formula; symmetry; system; functional; calculated band gap E_g [eV]
BTe; Fmm2; constrained to the BSe lattice; rev-vdW-DF2; 0.00